First-principles data

clean m-HfO2(-111), C atom (bonded to 3 H and C; one of 2 alike) of intact adsorbed acetone, coverage 0.76 per nm² | r2SCAN on r2SCAN+rVV10 geometries (remark: a bond of the surface opens) | net Bader charge of the carbon atom in the ground state 0.01 e | Bader charge on core-ionised C, counting the hole's positive charge -1.12 e | gain in QTAIM electron population of the adsorbate due to the core hole (exaggerates the charge transfer) 0.21 | difference between the highest and lowest initial-state C 1s shifts of like atoms 0.29 eV
In-Zn-O in the amorphous phase (In:Zn at. ratio 1:1), In atom (bonded to 5 O; 3.20 Å from the defect) at an O vacancy with one H 2.2 Å away (charge -1; as H on metal; the missing O was bonded to 2 In and 1 Zn; the metals nearest to the vacant site are In at 1.6 Å, In at 1.8 Å, Zn at 2.3 Å, In at 3.2 Å and In at 3.3 Å) | r2SCAN (remark: not checked against measurements; a learned potential made the glass; the structure isn't a minimum in HSE06; it may ionize in a larger cell; metals trap two of the electrons, and in HSE06 such forms are almost never as stable as charge +1; without the cell's charged background, about 0.2 eV higher per unit of positive charge; with the core hole its sign may differ) | initial-state In 1s core-level binding energy shift relative to the In average in the defect-free film 0.02 eV | change in the atom's initial-state In 1s binding energy on introducing the defect -0.27 eV
SiH3N(CH3)2 on CH3CH(CH3)O-covered C54 TiSi2(111) (Si-terminated, initially 4.4 CH3CH(CH3)O/nm²), 1.36 nm² cell | RPBE//rev-vdW-DF2 (remark: the same calculation in rev-vdW-DF2 missed its lab check on clean surfaces; the surface itself rearranges; the layer rearranges into a lower form than its reference; an adsorbed state may be short-lived; it may split as it lands; the search may have missed a lower arrangement of the layer) | adsorption energy E_ads (negative = bound) 0.14 eV
indium phosphide InP, vacancy–N defect pair (VIn–NP), charge -2, spin 1/2, about Cs symmetry, nucleus: In with 4 P at 2.55 to 2.58 Å, 2.55 Å from the atom with the most spin | PBEsol on HSE06 geometries | Voronoi atomic spin population ρ 0.005 electrons
otherwise H-covered Si(110), band of the rock of CH3 bonded to Ga (mixed with the rock of CH3 bonded to Si; the highest in wavenumber of 3 such; one mode per cell) at the reacting site after the step Ga(CH3)3(g) → Ga(CH3)2* + CH3* (at two bonded surface atoms (bare Si and bare Si)), 1.3 nm² cell | PBEsol (remark: not checked against measurements; the product may have lower forms) | IR band intensity per simulation cell (electric field along the surface normal) 3.3 km/mol
a shorted capacitor of wurtzite Al0.67Sc0.33N (0001) between Ti-ended TiN(111) electrodes, 8 cation planes thick, ordered alloy with zigzag chains of the rarer cation, rock-salt TiN strained to fit the film, single domain, with 1/3 O added for each outermost cation at its top interface, polarized toward the top interface | PBEsol on r2SCAN+rVV10 geometries (remark: not checked against measurements; the electrode is strained by up to 5.6%) | top-interface n-type SBH change from its stoichiometric value -0.21 eV
the reaction PtF6(g) + 3 Zn(C2H5)2(g) → Pt(s) + 3 Zn(g) + 6 C2H4(g) + 6 HF(g) | CCSD(T) with measured sublimation enthalpies | ΔH_rxn(298 K) -5.08 eV
initially clean Al(110) with 6.7 O atoms added per nm², recoil ejection of Al from the surface, kick along the outward normal to the Al atom, which has 7 Al-Al and 4 Al-O bonds to the surface and lies 1.75 Å below the highest atom, 0.90 nm² cell at 0 K | RPBE on r2SCAN geometries (remark: the same calculation in r2SCAN missed its lab check on differences between elements' cohesive energies) | neutral Al removal energy at frozen geometry 7.62 eV
non-crystalline In–Ga–Zn oxide with [In]:[Ga]:[Zn] = 1:1:4, O atom (bonded to 4 Zn at 1.91 to 2.06 Å), defect-free, quenched sample 6 | r2SCAN (remark: such values missed their lab check; a learned potential made the glass) | oxygen-17 quadrupolar coupling C_Q 1.75 MHz | electric field gradient asymmetry parameter 0.41
hydroxyl-terminated wurtzite ZnO(0001) with bridging OH at a surface density of 5.6 nm⁻², N atom (in C8H24N4Ta; bonded to 2 C and Ta; N-C 1.45 Å, N-Ta 2.03 Å) of the adsorbed product of the step O-H* + Ta(NMe2)5 → O-Ta(NMe2)4* + HNMe2, coverage 0.92 per nm² | r2SCAN+rVV10 (remark: the slab has an unscreened polarization field; the product may have lower forms) | height above the topmost non-hydrogen atom of the adsorbate-free surface 3.2 Å
the reaction SiClN(C(CH3)(NCH3))(CH3)* → SiN(C(CH3)(NCH3))(CH3)* + Cl* on Sc/Si-terminated ScSi(010) (axes c < a < b) | rev-vdW-DF2 (remark: not checked against measurements) | energy of reaction with all species adsorbed separately -1.12 eV
SiF4 adsorbed on Si-terminated IrSi(011) (axes b < a < c) with 10.2 F per nm² adsorbed beforehand, 1.57 nm² cell | rev-vdW-DF2 (remark: the surface itself rearranges; the layer rearranges into a lower form than its reference; the layer has a lower arrangement that the search missed; the search may have missed a lower arrangement of the layer; may include a further rebuilding of the surface) | length of the longest F-Si bond within the adsorbed species 1.58 Å